Calculated properties

hydroxylated wurtzite ZnO(0001) (5.6 bridging OH/nm²), surface Zn atom (bonded to 4 O, and to I of the adsorbate; 1.1 Å below the adsorbate-free surface's top heavy atom) beside the adsorbed product of the step O-H* + SnI4 → O-SnI3* + HI, coverage 0.92 per nm²
functional: r²SCAN ΔSCF on r²SCAN+rVV10 geometries
remark: its lab check passed, but had no case like this; the slab has an unscreened polarization field; the slab's own field lowers the top's lines by roughly 0.2 eV against the substrate's; its calibration, in a metal, may not carry over; the product may have lower forms
Zn 2p3/2 core ionization energy (relative to the vacuum level of the surface with no adsorbate, calibrated using one experimental peak): 1024.48 eV